Calculations on the transition state for diffusion of H into the Mo/Si-terminated tetragonal MoSi2(110) surface (H areal density 1.9 × 10¹⁴ cm⁻², lowest-energy subsurface site no deeper than 2.15 Å ↔ lowest-energy site at 2.15–4.3 Å depth) with rev-vdW-DF2 yield a ν_⊥(H) (lower of two modes perpendicular to the path, fixed host) of 1575 1/cm and a vibrational wavenumber of H in the frozen host (upper of two modes normal to the path) of 1823 1/cm.